First-principles data

formula  space group  functional  Poisson's ratio (Hill average)  longitudinal speed of sound in a polycrystal [km/s]  transverse speed of sound in a polycrystal [km/s]  elastic Debye temperature [K]
Co2P (dicobalt phosphide)  Fm-3m  DFT (PBE)  0.290  7.130  3.877  571.9